DFT results

otherwise Cl-terminated Si(001)-(2×1) with rebonded SB steps, reaction H* + H* → H2(g) (recombinative desorption) at two neighbouring rebonded atoms at a step's foot (Si-H and Si-H), lateral cell area of 4.73 nm² by RPBE//r2SCAN+rVV10 (remark: r2SCAN+rVV10 missed its lab check on barriers) → activation barrier 2.15 eV, reverse barrier (from the adsorbed products) 0.02 eV, overall barrier (largest rise from any state to a later one, desorption included) 2.15 eV
α-cristobalite SiO2(101) with 4.9 single silanols per nm², etch step (*O)2TiF2 + H2O(g) → (*O)TiF2(OH) + *OH (H2O breaking the Ti-O back bond; once the site has reacted with 1 HF; Ti in place of the reacting Si atom; the site also has a dative bond to *OH), 1.63 nm² cell by HSE06-D3(BJ)//r2SCAN+rVV10 with a ωB97M-V cluster correction (remark: r2SCAN+rVV10 missed its lab check on barriers) → activation barrier (from the adsorbed state) 0.97 eV, transition-state energy (relative to the separated reactants) 0.29 eV, reverse barrier 0.20 eV